Computed values

SnS2, 2D sheet, bilayer, parallel stacking, S over Sn / PBE+D3(BJ) / computed Eg (direct): 1.589 eV
GaSe, sheet, two layers, parallel, Se over Se / PBE+D3(BJ) / computed Eg (direct): 1.742 eV